{"compound": "m-ZrO₂", "system": "(0 1 0) surface, film thickness 10.5 Å", "method": "DFT (LDA)", "ionization potential (IP) [eV]": 3.75}
{"compound": "PdPtTe4O10", "space_group": "P-1", "system": "sheet, 1 layer", "method": "DFT-HSE06", "E_vac − E_CBM [eV]": 3.53}
{"compound": "C40 TaSi₂", "space_group": "#181", "system": "(0001) surface, film thickness 6.6 Å", "method": "DFT-PBE", "work function [eV]": 4.20, "experiment": "TaSi2 (P6222): work function = 4.71 eV (298 K)"}
{"compound": "intermetallic Li₂AgPb", "system": "(110) surface slab, thickness ≈ 9 Å", "method": "DFT (LDA)", "work function [eV]": 4.23}